## Ga on Ir's site in amorphous Ir45Ta55, mean over sites
DFT-r2SCAN results
remark: this method missed its lab check; a learned potential made the glass; only 2 sites gave a value; sites were chosen for an easy hop of the host's atom
vacancy-hop activation energy relative to Ir self-diffusion (migration barrier difference minus binding energy): -0.15 eV